## scandium oxide (Pna2_1, orthorhombic)
r2SCAN results
b-axis hole effective mass: 4.3 m0
c-axis hole effective mass: 5.0 m0
effective hole mass parallel to a: 5.4 m0

## V6MnIn (Pm-3, cubic)
r2SCAN results
mean Bader atomic volume of vanadium: 12.8 Å^3
mean Bader atomic volume of manganese: 16.2 Å^3
mean Bader atomic volume of indium: 20.2 Å^3